Computed values

Calculations on a regular Si-N bond near the interface of Si3N4 on the polar faces of GaN (1.1 Å into the amorphous Si3N4 from interface 2, the N face, (000-1), of GaN against Si3N4, total charge 0, reaction: Si-N + H2 → Si-H + H-N) with HISS (remark: one path at one site in one model; the bonds that change differ from those named; not checked against measurements) yield an energy of the initial state relative to the neutral site alone and H2 in the gas of 0.14 eV, an energy of the transition state relative to the neutral site alone and H2 in the gas of 2.49 eV and an energy of the final state relative to the neutral site alone and H2 in the gas of 0.00 eV.

Calculations on polar orthorhombic (Pca21) Hf0.5Zr0.5O2 with Ta on 3.12% of the cation sites and N on 1.56% of the anion sites (stress-free, one quasi-random Zr16Hf15TaO63N cell) with r2SCAN+rVV10 yield a mean Born effective charge of Ta of 6.12 e, a mean Born effective charge of Hf of 5.26 e, a mean Born effective charge of Zr of 5.34 e, a mean Born effective charge of O of -2.65 e and a mean Born effective charge of N of -3.27 e.

With rev-vdW-DF2, we obtain for Al(CH3) + H → Al + CH4 (all species adsorbed on Ni(111)) (remark: this method puts whole depositions too far uphill) a reaction energy (each species adsorbed separately) of 0.73 eV.

With r2SCAN+rVV10, we obtain for an inhibitor layer of tris(dimethylamino)(methyl)silane (bound by SiMe(NMe2)3 + H* → SiC5H15N2* + C2H7N) on amorphous SiO2 surface bearing 4.1 OH groups per nm² (surface cell area 1.45 nm²) (remark: this method missed its lab check on layers' densities and losses; one patch of a glass that a learned potential made; the slab has a lower form) a reaction energy per added molecule (from 0 to 0.7 per nm²) of -1.49 eV, a reaction energy per added molecule (from 0.7 to 1.4 per nm²) of -1.20 eV and a reaction energy per added molecule (from 1.4 to 2.1 per nm²) of -0.68 eV.

Calculations on the O_i–Zr_Hf pair in monoclinic HfO2 (P21/c) (charge state +2, C1 symmetry) with r2SCAN meta-GGA yield a mean distance from O to 2 O neighbours (for the defect's O) of 1.482 Å and a net spin moment of 0 μB.

Calculations on the band of the O-H stretch of OH bonded to three Y (6 modes per cell) on hydroxylated bixbyite-phase Y2O3(111) with 3.1 × 10¹⁴ bridging OH per cm² (1.9 nm² surface cell) with DFT (PBEsol) (remark: such values missed their lab check in r2SCAN+rVV10) yield a harmonic wavenumber (intensity-weighted mean) of 3721 cm-1.

With r2SCAN with HSE06 band edges, we obtain for P_N in ordered In0.125Al0.875N (Cm) (atomically ordered alloy, substitution at the 2a Wyckoff site, 4 neighbouring Al atoms, average site–Al distance 1.94 Å) a zero phonon line (electron capture at charge +1) of 3.54 eV, a relaxation energy (electron capture at charge +1) of 0.79 eV, a mean phonon energy (electron capture at charge +1) of 61 meV, a lower bound on the Huang Rhys factor (electron capture at charge +1) of 13.0, a classical barrier to nonradiative capture (electron capture at charge +1) of 2.38 eV and an emission width at 300 K (electron capture at charge +1) of 0.57 eV.

With DFT (PBEsol), we obtain for the band of the antisymmetric Ge-H stretch of GeH2 bonded to Ge and Si (one mode per cell) at the reacting site after the step Ge2H6(g) → Ge2H5* + H* (at neighbouring atoms of two dimers in one row (bare Si and bare Si)) on bare silicon (001) surface with a 2×1 reconstruction (2.4 nm² surface cell) (remark: not checked against measurements; the product may have lower forms) an infrared intensity (per cell, field normal to the surface) of 1.0 km/mol.

Calculations on a Zn atom (bonded to 4 O; 3.89 Å from the defect) at an O vacancy holding one H (charge -1; as H on metal; the missing O was bonded to 1 Ga and 3 Zn; nearest metals Zn at 1.8 Å, Zn at 1.9 Å, Zn at 2.0 Å, Ga at 3.0 Å and In at 3.3 Å) in InGaZnO4 in the amorphous phase with r2SCAN meta-GGA (remark: such values missed their lab check; a learned potential made the glass; it may ionize in a larger cell; metals trap two of the electrons, and in HSE06 such forms are almost never as stable as charge +1; the sign means little, as η is near 1) yield a quadrupole coupling C_Q of ⁶⁷Zn of 11.7 MHz and a field-gradient asymmetry η of 0.94.

With r2SCAN meta-GGA, we obtain for a Ga atom (bonded to 4 O; 3.50 Å from the defect) at interstitial H (charge -1; as a hydroxyl; nearest metals Ga at 2.3 Å, Ga at 2.4 Å, Ga at 2.4 Å, Ga at 2.9 Å and Ga at 3.0 Å) in amorphous GaZnO_x (Ga/Zn = 5/1) (remark: not checked against measurements; a learned potential made the glass; metals trap two of the electrons, and in HSE06 such forms are almost never as stable as charge +1; without the cell's charged background, about 0.2 eV higher per unit of positive charge; with the core hole its sign may differ) an initial-state Ga 1s binding-energy shift (relative to its element's mean in the defect-free film) of -0.08 eV and an initial-state Ga 1s binding-energy shift (relative to the same atom without the defect) of -0.02 eV.

With scalar-relativistic Hartree-Fock, we obtain for an isolated pair of neutral He and Sb atoms (lowest electronic state found, relative to the separate atoms) (remark: not checked against measurements) an interaction energy (0.1 Å apart) of 6849.2 eV, an interaction energy (0.125 Å apart) of 4731.0 eV, an interaction energy (0.15 Å apart) of 3451.5 eV, an interaction energy (0.2 Å apart) of 2060.1 eV, an interaction energy (0.25 Å apart) of 1334.5 eV and an interaction energy (0.3 Å apart) of 894.9 eV.

Calculations on the aqueous cleavage of the Si-O bond of Si(OSi(OH)3)2F-OSi(OH)3 (a cluster model of SiO2) by HF2⁻ (3 further explicit waters, etchant at 1 mol/L, associative path) with PBE0-D3(BJ)/SMD//B3LYP-D4 (remark: this method missed its lab check; the change with temperature is unreliable) yield a log10 of the Eyring rate per bond in s⁻¹ (80 °C, 1 mol/L of etchant) of 4.2.

With rev-vdW-DF2, we obtain for breakdown of CH3CH(CH2)NC(CH3)NC(CH2)CH3 already adsorbed on copper (111) into CH3C(CH2)NC(CH3)N* and CH3CHCH2* (remark: this method missed its lab check) an activation barrier from the adsorbed reactant of 1.22 eV.

Calculations on interstitial H in amorphous In-Ga-Zn oxide (In:Ga:Zn = 10:1:1) (177-atom sample no. 1, Fermi level at the conduction band minimum, against ½H2) with HISS (remark: a learned potential made the glass; the activation energy is too high, to judge by measurements; the highest saddle's energy is only estimated) yield a lowest formation energy plus long-range migration barrier (charge +1) of 0.28 eV.

Calculations on the gas-phase dissociative electron attachment e⁻ + ZnHPh → ZnPh⁻ + H with B2GP-PLYP-D3(BJ)//ωB97X-D3(BJ) (remark: not checked against measurements) yield a thermochemical threshold energy at 0 K of 2.15 eV.

Calculations on polar orthorhombic (Pca21) Hf0.5Zr0.5O2 with C on 3.12% of the cation sites (0 GPa, Zr16Hf15CO64 quasirandom supercell, single configuration, single domain, 1-axis on the long axis, 3-axis on the polarization vector as defined from cubic fluorite) with DFT-LDA (remark: not checked against measurements) yield a piezoelectric constant e33 of -1.26 C/m², a piezoelectric constant e31 of -1.06 C/m², a piezoelectric constant e32 of -1.29 C/m², a piezoelectric constant e15 of -0.15 C/m² and a piezoelectric constant e24 of 0.61 C/m².